Formula  Space group  System  Theory  Remark  Result  experiment
CdMgCl4  C2/m  -  r2SCAN+D3(BJ)  -  volume 23.5 Å³ per atom  -
rock-salt RbF  Fm3̄m  under biaxial strain of -3% in the (110) plane  RPBE+D3  -  lowest optical phonon at the zone centre (negative if imaginary) 133.7 cm⁻¹  -
ordered Ta₀.₂Nb₀.₈N  P6̄m2  under biaxial strain of +1% in the (0001) plane  DFT-PBEsol  -  lattice constant a 2.962 Å; lattice constant c 14.25 Å; density 9.554 g/cm³; mean distance to the nearest neighbour 2.224 Å; shortest distance from Nb to its first shell of neighbours 2.224 Å; longest distance from Nb to its first shell of neighbours 2.232 Å  -
MgZnO2  P3m1  +1.5% biaxial strain in the (0001) plane  DFT-PBE  -  calculated band gap 1.81 eV  Mg0.5Zn0.5O (alloy): band gap 4.5 eV (film)
elpasolite Rb₂KInF₆  -  +3.6% (001) biaxial strain, out-of-plane dimension fixed  HSE06@PBE  -  calculated band gap 7.33 eV  -
Ga₅AlN₂P₄  Cm  -  MACE-MPA-0 (machine-learned potential)  -  volume 17.5 Å³ per atom  -
ordered W₀.₇₅Mo₀.₂₅O₃  I4mm  under biaxial strain of +1.2% in the (001) plane  DFT-PBEsol  doubtful  electron effective mass 0.23 electron masses  -
TaVN2  Pmm2  -  DFT (LDA)  -  density of states within about 0.2 eV of the Fermi level 0.107 states/eV per atom  -